Calculated properties

At the PBEsol level, S diffusion along the coincidence interface of Rh(111) with Ti-terminated TiN(111) (matched at 16:13 surface cells, rotated by 13.9°, TiN strained by -0.4% and -0.4%) (remark: the same calculation in r2SCAN missed its lab check; an idealized interface) shows a migration activation energy Em of interstitial(cy) S parallel to [-101] of 2.05 eV and a migration activation energy Em of interstitial(cy) S parallel to [1-21] of 2.05 eV.